CsCuNd<sub>2</sub>S<sub>4</sub> [Cmcm], carriers: holes
functional: HSE06 with spin-orbit coupling where it matters, at 300 K
remark: without spin-orbit coupling
HSE06 hole DOS mass: 3.16 m_0

ZnMn$_{7}$N$_{2}$ [P4/mmm]
functional: r²SCAN
modulus of rigidity (G): 94 GPa
Young's modulus: 229 GPa

Zr3GeO8 [I-42m]
functional: r²SCAN
crystallographic density D$_{x}$: 5.96 g/cm^3
atomisation energy per atom: 6.89 eV per atom

Cr$_{2}$MnNa$_{2}$O$_{6}$ [C2/m]
functional: r2SCAN+U (on a learned potential's structures, which DFT didn't relax again where its forces were small, with any size correction from that potential's own relaxations)
interstitial Cu migration barrier along the lowest-energy path: 0.892 eV

(121)-oriented orthorhombic perovskite yttrium cobaltite surface, treated as non-magnetic
functional: r²SCAN
IP: 5.6 eV

ScCu4Sn [F-43m], (110) surface
functional: r²SCAN
γ$_{surf}$: 1.1 J/m²

SnHgAg$_{2}$TeSe$_{3}$ [P1]
functional: r²SCAN
formation energy per atom: -0.3 eV per atom

GaFe$_{6}$ [R-3m]
functional: r²SCAN
crystallographic density D$_{x}$: 8.06 g/cm^3
E$_{hull}$ (compound itself excluded from the hull): 5 meV atom⁻¹
atomisation energy per atom: 4.48 eV per atom
density of states at the Fermi energy: 0.44 per eV per atom

RbVN2 [I-42d], (301) surface
functional: r2SCAN+rVV10
remark: may be polar
γ$_{surf}$: 1.6 J/m²

Ca3V2O8 [C2/m], (20-1) surface
functional: r²SCAN
γ$_{surf}$: 0.7 J/m²

Hf$_{3}$ScSi$_{4}$ [Pmm2]
functional: r²SCAN
formation energy per atom: -0.8 eV per atom

AgMoO$_{6}$P [P2$_{1}$/c], silicon replacing phosphorus
functional: r2SCAN, against HSE06's band edges
acceptor level position above E$_{v}$: 1.09 eV
distance of the deepest charge transition level from the closer band edge: 1.09 eV
peak emission energy E$_{em}$ of the defect: 1.18 eV
defect capture barrier E$_{b}$ (classical): 0.32 eV

(010)-oriented pyroxene-type GaBiO$_{3}$ surface
functional: r2SCAN+rVV10
remark: about 1.7 eV more on a face of like energy
semilocal EA: 2.56 eV
IE (semilocal DFT): 4.89 eV

AlAg$_{2}$BS$_{4}$ [I-4], neutral sulfur monovacancy
functional: r2SCAN+rVV10
total magnetic moment change ΔM upon vacancy formation: 0.00 μ_B

AlZn$_{2}$O$_{2}$N [Cmc2$_{1}$]
functional: HSE
calculated band gap: 3.3 eV

Sr$_{24}$Sb$_{8}$PoB$_{8}$O$_{23}$ [Amm2]
functional: r²SCAN
formation energy per atom: -2.5 eV per atom

CaSnGeO5 [P-1]
functional: r²SCAN
formation energy per atom: -2.3 eV per atom

(110)-oriented B2 nickel monoaluminide surface [Pm-3m]
functional: r²SCAN
meta-GGA (r2SCAN) adsorption energy for *O: -0.68 eV
meta-GGA (r2SCAN) adsorption energy for *C: 2.44 eV
r²SCAN adsorption energy difference ΔE_C* − ΔE_O*: 3.12 eV

Mo$_{3}$RbSe$_{3}$ [P6$_{3}$/m]
functional: r²SCAN
atomic volume: 25 Å^3/atom

Mo$_{7}$Nb$_{8}$AsO$_{32}$ [Fmm2]
functional: r2SCAN+U
atomic volume: 12 Å^3/atom

(0001)-oriented strontium gallate surface [P6$_{3}$22]
functional: r2SCAN+rVV10
remark: from the mean of two faces 0.3 eV apart; a learned potential puts a cut that couldn't be used 0.24 J/m² lower; the crystal distorts in a learned potential
semilocal EA: 3.17 eV
IE (semilocal DFT): 6.37 eV

Ge$_{2}$SeS [P2$_{1}$/m], lithium in an interstitial position
functional: the study of a defect in DD-RSH-CAM (on r2SCAN+rVV10's structures)
DD-RSH-CAM donor ionization energy: 0.55 eV
defect acceptor ionization energy E$_{A}$ − E$_{V}$ from DD-RSH-CAM: 0.95 eV
distance of the deepest charge transition level from the closer band edge, calculated with DD-RSH-CAM: 0.55 eV

WCaSrBaO$_{6}$ [I-4]
functional: HSE
calculated minimum direct band gap: 4.56 eV
calculated E$_{g}$^SOC: 4.54 eV
crystallographic density D$_{x}$: 6.32 g/cm^3
E$_{hull}$ (compound itself excluded from the hull): 15 meV atom⁻¹

NaMg31Ge16 [I-43m]
functional: B3LYP
magnetic moment per atom: 0.0 μB/atom